First-principles data

1. short-circuited LaNiO3(001)/ZrO2(001)/LaNiO3(001) capacitor with a polar Pca2_1 film and NiO2-terminated electrodes, film thickness 8 cation planes, cubic perovskite LaNiO3 matched to the film, single-domain model with abrupt interfaces, polarization counted from cubic fluorite: HSE06 band edges on the r2SCAN+rVV10 line-up (remark: this method missed its lab check; the electrode is strained by up to 5.7%; an electrode reconstructed; sensitive to spin; carriers spilled into the film in r2SCAN+rVV10, so barriers and fields reflect a pinned band edge, not the interface) electron barrier (interface that the polarization points away from) 4.75 eV, electron barrier (interface that the polarization points toward) 4.60 eV, hole barrier (interface that the polarization points away from) 0.80 eV, hole barrier (interface that the polarization points toward) 0.95 eV
2. isolated Al adatom at the A-type step (square microfacet) of Mg(0001): r2SCAN+rVV10 (remark: the adatom is metastable, as it's lower once it enters or rearranges the surface) energy at the step's foot relative to the terrace -1.095 eV
3. monoclinic zirconia [P2_1/c], Si on the Zr site neighboring Ti on the Zr site (Si_{Zr}–Ti_{Zr}), charge -1, spin 1/2, about C1 symmetry, nucleus: Zr with 7 O at 2.07 to 2.25 Å, 3.37 Å from the atom with the most spin: HSE net spin on the atom (in its Voronoi cell) 0.002 electrons, net d spin on the atom (in its PAW sphere) 0.001 electrons
4. amorphous In-Zn oxide (In:Zn = 2:1), O atom (bonded to 3 In and 1 Zn; 3.61 Å from the defect) at an O vacancy holding two H (charge 0; as two H on metals; the missing O was bonded to 1 In and 2 Zn; nearest metals Zn at 2.0 Å, In at 2.1 Å, Zn at 2.3 Å, In at 3.4 Å and In at 3.4 Å): r²SCAN (remark: not checked against measurements; a learned potential made the glass; with the core hole its sign may differ) initial-state O 1s binding-energy shift (relative to its element's mean in the defect-free film) 0.33 eV, initial-state O 1s binding-energy shift (relative to the same atom without the defect) -0.06 eV
5. diamond-cubic Ge [Fd-3m], C on Ge's site next to S on Ge's site, at the measured lattice, charge +1, spin 1/2, about C3v symmetry, nucleus: Ge with 4 Ge at 2.45 Å, 7.49 Å from the atom with the most spin, mean of 3 alike: r2SCAN on HSE06 geometries (remark: the isotropic part lacks core polarization) isotropic ⁷³Ge hyperfine coupling a -1.74 MHz, axial ⁷³Ge hyperfine coupling b (A∥ = a + 2b) -0.40 MHz
6. clean wurtzite ZnO(10-10), ordered monolayer of the phosphonic acid C2H7O3P (R-PO(OH)2 → RPO3H* + H*, R = ethyl, H* on a surface anion), 2.98 × 10¹⁴ molecules/cm², 1 per cell: rev-vdW-DF2 (remark: this kind of calculation missed its lab check) monolayer thickness (from the uncoated surface's top atom to the molecules', not counting H) 4.4 Å
7. PH2 on Al-terminated NiAl(100): r2SCAN+rVV10//rev-vdW-DF2 (remark: the same calculation in rev-vdW-DF2 missed its lab check) formation energy (against PH3(g) and H2(g)) -1.73 eV
8. α-cristobalite SiO2(101) with a single-silanol surface concentration of 4.9 × 10¹⁴ cm⁻², reaction O-SiH2I* + O → O-SiHI* + OH (hydrogen abstraction by a radical; following O-H* + SiH2I2 → O-SiH2I* + HI; the grafted Si is bonded to one O of the surface), simulation cell of area 1.63 nm²: r2SCAN+rVV10 highest occupied level of the slab (before the step, relative to vacuum) -7.12 eV, lowest unoccupied level of the slab (before the step, relative to vacuum) -1.46 eV, highest occupied level of the slab (after the step, with any gaseous product gone, relative to vacuum) -5.74 eV, lowest unoccupied level of the slab (after the step, with any gaseous product gone, relative to vacuum) -3.42 eV
9. pristine Mo(110), band of the Mo-F stretch of F bonded to Mo and W (4 modes per cell) at the reacting site after the step WF6 → WF5* + F*, simulation cell of 1.1 nm²: GGA-PBEsol (remark: not checked against measurements; the product may have lower forms) infrared intensity (per cell, field normal to the surface) 6.2 km/mol
10. zinc blende GaN co-doped with 37.5% Mg and 12.5% W on the cation sites, σ = 0, single SQS configuration, Ga24Mg18W6N48: r2SCAN+rVV10 (remark: not checked against measurements) lattice constant a 4.611 Å
11. cubic scandium oxide [Ia-3], Ni in an interstitial position (Ni_{i}): r2SCAN with HSE06 band edges (remark: a lower state may be missing; less sure for a partly filled d or f shell; a charge may not be stable; the host's gap may be too narrow) transition level above valence band (+3/+2) 0.65 eV, transition level below conduction band (+3/+2) 5.05 eV
12. an O vacancy with added N near the interface of amorphous SiO2 on amorphous InGaZnO4, 5.6 Å into the amorphous SiO2 from interface 1: HSE (remark: one site in one model; a lower state of another sort isn't counted; the passivant doesn't stay bonded at the defect; includes a wider rearrangement of the stack; an unsure charge correction; its depth differs with its charge; not checked against measurements) binding energy (positive if bound) relative to a free N atom (Fermi level at the VBM of amorphous InGaZnO4) 2.36 eV
13. La + Pb system (two neutral atoms in free space), lowest-lying state found, measured from the free-atom dissociation limit: scalar-relativistic MP2 (remark: not checked against measurements; lacks spin-orbit coupling, which matters here) interaction energy (2.2 Å apart) 1.832 eV, interaction energy (2.4 Å apart) -0.538 eV, interaction energy (2.6 Å apart) -1.450 eV
14. reactant complex of the gas-phase ligand exchange MoOCl3 + Al(N(CH3)2)3 → MoO(N(CH3)2)Cl2 + Al(N(CH3)2)2Cl, S = 1/2: PBE0-D3(BJ)//ωB97X-D3(BJ) (remark: not checked against measurements) enthalpy at 298 K relative to the separated reactants -175.1 kJ/mol
15. As dangling bond (backed by two Ga) with added SH near the interface of Al2O3 on As-terminated GaAs(001), in the GaAs, 0.7 Å away from interface 1 with Al2O3, top (001) face, arsenic termination: HSE (remark: one site in one model; one charge is only metastable; a lower structure may be missing; the passivant doesn't stay bonded at the defect; the defect moves or rebonds away from this site; this method missed its lab check) transition level above valence band of GaAs (+1/0) -0.69 eV
16. aqueous SiF3-OSiH3 + HF reaction (Si–O cleavage, SiO2 cluster model), associative pathway, 4 additional explicit waters, etchant concentration 1 mol/L: r2SCAN-D4/SMD//B3LYP-D4 (remark: this method missed its lab check; in ωB97M-V/SMD it lies below a neighboring minimum, so is no barrier from that side) Gibbs energy of the third transition state relative to the separated reactants (H transfer, 25 °C) -4.6 kJ/mol